The (01-15) face of Ni4Be3Si (space group No. 166) (without spin polarization) was studied in r2SCAN, where its specific surface energy equals 2.28 J m⁻².
Within r2SCAN, the (111) face of VCoSb (space group No. 216) is found to have a specific surface energy of 1.45 J m⁻².
The (010) face of Y2GeAs (space group No. 63) was studied in r2SCAN, where its specific surface energy equals 0.85 J m⁻².
The (100) surface of PbSc2S4 (space group Pnma) was studied in r2SCAN, where its specific surface energy equals 0.41 J m⁻².
Within r2SCAN, the (001) face of Cu2HgSiSe3S (space group No. 8) is found to have a specific surface energy of 0.30 J m⁻².
The (101) face of tetragonal pentavanadium trisilicide was studied in r2SCAN, where its specific surface energy equals 2.45 J m⁻².
The (110) face of Sr4SnN4 (space group No. 15) was studied in r2SCAN, where its specific surface energy equals 0.86 J m⁻².
The (010) face of Be2GeSiN4 (space group No. 7) was studied in r2SCAN+rVV10, where its specific surface energy equals 2.52 J m⁻².
The (100) face of Ba2La2MgTi3O12 (space group No. 1) was studied in r2SCAN, where its specific surface energy equals 1.21 J m⁻².
The (331) face of Ba6Mg23 (space group No. 225) was studied in r2SCAN, where its specific surface energy equals 0.67 J m⁻².
Within r2SCAN+rVV10, the (30-1) surface of Ag2Ga2Te3Se (space group C2) is found to have a specific surface energy of 0.44 J m⁻².
Within r2SCAN, the (110) face of Ca3Sn2O7 (space group No. 36) is found to have a specific surface energy of 1.27 J m⁻².
The (11-20) face of Bi6ZrO12 (space group No. 148) was studied in r2SCAN+rVV10, where its specific surface energy equals 0.31 J m⁻².
The (111) surface of RhZn6 (space group Cmmm) was studied in r2SCAN+rVV10, where its specific surface energy equals 1.31 J m⁻².
The (230) face of Zn3WN4 (space group No. 31) was studied in r2SCAN+rVV10, where its specific surface energy equals 1.30 J m⁻².
The (0001) face of Sr3CaSi8 (space group No. 155) was studied in r2SCAN, where its specific surface energy equals 0.85 J m⁻².